formula, symmetry, method, theoretical energy band gap [eV]
paracelsian (BaAl₂Si₂O₈), -, HSE06, 6.70
Tl₃HgSe₂, C2/m, r2SCAN+rVV10, 0.00
Ra2MnTaO6, I4/mmm, HSE06, 2.73
C₆H₈Cl₂CuN₂, C2/m, HSE06, 3.30
K₂TlAsCl₆, R3, HSE06, 2.86
HgCN₂, P2₁/c, HSE06, 3.22
HgTi(AsO4)2, C2/m, HSE06, 4.13
C2H6TeI2, C2/c, HSE06, 2.23
NaCdVO4, Cmcm, HSE06, 4.36
MgMn₄O₄F₆, P1, HSE06, 3.49
Zr4RhPt, Cmmm, r²SCAN, 0.00
Na₂Ba₄Tc₂O₁₁, Amm2, HSE06, 1.47